First-principles data

| Formula | Case | Theory | Remark | Et − Ev (-1/-2), a-Si3N4 [eV] | Energy from the -1/-2 transition level up to the amorphous Si3N4 CBM [eV] | Et − Ev (-1/-2), a-SiO2 [eV] | Energy from the -1/-2 transition level up to the amorphous SiO2 CBM [eV] |
|---|---|---|---|---|---|---|---|
| interstitial carbon near the interface of SiO2 on Si3N4 | 1.3 Å into the amorphous SiO2 from interface 2, bonded to 1 N + 1 O + 1 Si at charge +2, bonded to 1 O + 2 Si at charge -2 | HSE06 | one site in one model; this method missed its lab check | 3.77 | 0.67 | 6.11 | 1.36 |